Computed values

[DFT (PBEsol)] ordered In0.5Ga0.25Al0.25N in I-4, no. 82: lattice parameter a = 4.733 Å, cell length c = 9.275 Å
[DFT (PBEsol)] rock salt aluminum arsenide(110) in Fm-3m, no. 225, t_film = 13.0 Å: specific surface energy = 0.9 J/m²
[revTPSS] SnGe2O6 in C2/c, no. 15: formation enthalpy = -1.6 eV per atom
[TPSS] ordered Mg0.5Zn0.5F2 in Cmmm, no. 65, neutral F monovacancy (next to 2 Mg and 1 Zn), biaxially strained by -2% in the (001) plane (tetragonal {001}), cell of 24 atoms, relative to the elemental phases (remark: doubtful: it includes the strain energy of another functional's geometry): formation energy E_f = 5.9 eV
[DFT (PBE)] CaAg2P2 in I4/mmm, (100) surface, 6.3 Å film: specific surface energy = 0.8 J/m²
[HSE06 hybrid DFT] B2Al2AsPSb2 in R3m, no. 160 (remark: doubtful: it includes the strain energy of another functional's geometry): energy of mixing ΔE_mix (reference states: BAlAsSb and BAlPSb, both in space group R3m) = 2.597 meV per atom
[DFT (PBE)] GaInO3 in R-3, no. 148: formation enthalpy = -1.7 eV per atom
[DFT (PBEsol)] ordered CaSn0.5Ge0.5, (010) slab, roughly 9 angstroms thick, using the ordered phase's crystallographic axes, outermost calcium atoms replaced by strontium: E_vac − E_F = 3.2 eV
[PBE+D3(BJ)] Zn2NCl in R3m, no. 160, ultrathin sheet, 3-layer-thick film: mean nearest-neighbor separation = 2.055 Å, separation of the outermost nuclei along the surface normal = 16.44 Å, avg. interlayer spacing = 6.473 Å
[DFT (PBE)] PbCaH4(100) in Pmn21, no. 31, t_film = 9.0 Å (remark: doubtful: it includes the strain energy of another functional's geometry): specific surface energy = 0.2 J/m²
[HSE06 hybrid DFT] ordered Sn0.5Ge0.5O2(100) in P-421m, no. 113, t_film = 9.3 Å: calculated E_g = 3.1 eV
[HSE06@PBE] tetragonal germanium dioxide(100), t_film = 6.6 Å: calculated lowest direct bandgap = 4.146 eV; vs expt.: bulk GeO2 (rutile, P42/mnm): band gap = 4.6 eV
[vdW-DF] tantalum pentoxide(010) in Pmmn, no. 59, t_film = 6.5 Å (remark: doubtful: it includes the strain energy of another functional's geometry): specific surface energy = 0.7 J/m²
[r2SCAN meta-GGA] Fe3Ni5B4 in Pm, no. 6: net spin moment = 0.7 μB per atom
[HSE06 hybrid DFT] molybdenum disulfide, neutral S monovacancy in a sheet, biaxial strain ε_∥ = -2.4%, cell size 36 atoms (remark: doubtful): IP = 6.4 eV
[DFT (PBEsol)] ordered Hf0.8Zr0.2N in Immm, no. 71: DOS near E_F (about ±0.4 eV) = 0.291 states/eV per atom
[DFT (PBEsol)] TiBiSc2O6 in R3, no. 146: net spin moment = 0.1 μB per atom
[DFT (PBEsol)] ordered Sn0.25Si0.5Ge0.25O2 in C2, no. 5: m_e* = 0.60 m_0
[PBE0@PBE] CdZrCSe(11-20) in P3m1, no. 156, t_film = 8.0 Å: IP = 5.3 eV
[DFT (PBEsol)] LiAgSe in P21, (100) surface, 4.1 Å film: IP = 4.0 eV
[DFT (PBE)] Al6Sb4AsP in P2, Sn substituting for Sb (site 1 of 2), 1 in 8: lattice parameter a = 5.982 Å, b-axis length = 5.990 Å, cell length c = 9.642 Å, ⟨d⟩ from the doped site to its 4 NNs = 2.667 Å, relative change in mean atomic volume = 0.122 %
[revTPSS] CaBe2Ge2 in P4/nmm, no. 129: DOS near E_F (about ±0.4 eV) = 0.145 states/eV per atom
[DFT (PBEsol)] TaWS2Se2 in P3m1, no. 156, substitutional vanadium on the Ta site, site fraction 1/4: DOS near E_F (about ±0.4 eV) = 0.347 states/eV per atom, spin polarization near the Fermi level = -3.89 %, total magnetic moment per cell = 1.362 Bohr magnetons, largest on-site spin moment = 0.719 Bohr magnetons
[MACE-MPA-0 (machine-learned potential)] RuCoGeSi in P21, no. 4 (remark: without LO-TO splitting): highest phonon wavenumber at q = 0 (without LO–TO splitting) = 411 cm-1